Simulation summary

PBE0-D3(BJ)//ωB97X-D3(BJ) predicts that dissociative ionization of gaseous GaH₃(C₂H₄) by electron impact to give GaH₃ + C₂H₄⁺ + 2 e⁻ (remark: not checked against measurements) has a thermochemical threshold E_th(0 K) of 10.60 eV. PBE0-D3(BJ)//ωB97X-D3(BJ) predicts that the gas-phase dissociative electron attachment e⁻ + CuH(vtms) → Cu(vtms) + H⁻ (vtms: vinyltrimethylsilane) (remark: not checked against measurements) has a thermochemical threshold E_th(0 K) of 2.82 eV. r2SCAN-D4//ωB97X-D3(BJ) predicts that the gas-phase dissociative electron attachment e⁻ + Nb(NtBu)H → NbH⁻ + NtBu (remark: not checked against measurements; a ground state's spin is unsure) has a thermochemical threshold E_th(0 K) of 4.72 eV. r2SCAN-D4//ωB97X-D3(BJ) predicts that the gas-phase dissociative electron attachment e⁻ + RuMe(CO)2 → Ru(CO)2 + CH3⁻ (remark: not checked against measurements) has a thermochemical threshold E_th(0 K) of 2.27 eV. r2SCAN-D4//ωB97X-D3(BJ) gives gas-phase negative ion formation via e⁻ + SeHBr → SeBr + H⁻ (remark: not checked against measurements) a thermochemical threshold E_th(0 K) of 2.23 eV. ωB97M-V//ωB97X-D3(BJ) gives the gas-phase ion-pair formation e⁻ + ScCl2(SH) → ScCl2⁺ + SH⁻ + e⁻ (remark: not checked against measurements) a thermochemical threshold E_th(0 K) of 8.78 eV. CCSD(T)//ωB97X-D3(BJ) gives gas-phase negative ion formation via e⁻ + CrO₂H₂ → CrO₂H + H⁻ (remark: not checked against measurements; some of this molecule's thresholds have a large triples correction) a thermochemical threshold E_th(0 K) of 1.69 eV. PBE0-D3(BJ)//ωB97X-D3(BJ) predicts that the gas-phase dissociative electron attachment e⁻ + ZrMeCl2 → ZrCl2⁻ + CH3 (remark: not checked against measurements) has a thermochemical threshold E_th(0 K) of 1.82 eV. r2SCAN-D4//ωB97X-D3(BJ) gives the fragmentation of gaseous SnO(OH) into SnO and OH⁻ upon electron capture (remark: not checked against measurements) a thermochemical threshold E_th(0 K) of 0.38 eV. ωB97M-V//ωB97X-D3(BJ) predicts that the gas-phase dissociative ionization e⁻ + dmae → CH2NMe2⁺ + HCHO + 2 e⁻ (parent molecule: 2-dimethylaminoethoxyl radical) (remark: not checked against measurements) has a thermochemical threshold E_th(0 K) of 5.69 eV. ωB97M-V//ωB97X-D3(BJ) predicts that the gas-phase dissociative ionization e⁻ + LaO(OH) → La(OH)⁺ + O + 2 e⁻ (remark: not checked against measurements) has a thermochemical threshold E_th(0 K) of 12.46 eV. ωB97M-V//ωB97X-D3(BJ) predicts that gas-phase negative ion formation via e⁻ + InHF → InF + H⁻ (remark: not checked against measurements) has a thermochemical threshold E_th(0 K) of -0.05 eV. r2SCAN-D4//ωB97X-D3(BJ) predicts that the gas-phase dissociative electron attachment e⁻ + Ru(allyl)Cl(CO)2 → Ru(allyl)(CO)2⁻ + Cl (remark: not checked against measurements) has a thermochemical threshold E_th(0 K) of 1.38 eV. B2GP-PLYP-D3(BJ)//ωB97X-D3(BJ) gives the gas-phase ion-pair formation e⁻ + NiCl(NH2) → Ni(NH2)⁺ + Cl⁻ + e⁻ (remark: not checked against measurements) a thermochemical threshold E_th(0 K) of 7.80 eV. ωB97M-V//ωB97X-D3(BJ) predicts that the gas-phase dissociative electron attachment e⁻ + GaMe(OMe) → Ga(OMe) + CH3⁻ (remark: not checked against measurements) has a thermochemical threshold E_th(0 K) of 0.80 eV. PBE0-D3(BJ)//ωB97X-D3(BJ) predicts that gas-phase negative ion production via e⁻ + CHF=CF → CHFC + F⁻ (parent molecule: 1,2-difluorovinyl radical) (remark: not checked against measurements) has a thermochemical threshold E_th(0 K) of 1.41 eV.